First-principles data

formula & functional & remark & adsorption energy at the step's foot, from the free atom (negative if bound) [eV] \\
\hline
single Ir adatom at a B-type step on Ir(111) with 50% Ni in the edge row, at every other site & r2SCAN+rVV10 & this method missed its lab check on metal adatoms; the adatom is metastable, as it's lower once it enters or rearranges the surface; the slab's magnetism may be an artefact; the added element's arrangement is assumed & -6.440 \\
one Co adatom at the triangular-microfaceted B step of the Rh(111) surface & RPBE & the same calculation in r2SCAN+rVV10 missed its lab check on metal adatoms & -3.818 \\
Co monomer at a close-packed step on Cu(100) & r2SCAN+rVV10 & this method missed its lab check on metal adatoms & -3.929 \\
a single Ru adatom at a B step (with a triangular microfacet), with Sn in every third site of its edge, of Ru(0001) & RPBE & the same calculation in r2SCAN+rVV10 missed its lab check on metal adatoms; functionals disagree on its spin; the added element's arrangement is assumed & -5.124 \\